Computed values

According to DFT-r2SCAN, tetragonal CoZnC4N4Se4 [I-4, No. 82] has a net spin moment of 0.21 Bohr magnetons per atom.